DFT results

1. GeSSe (space group P2/m): optB88-vdW E_f -0.3 eV/atom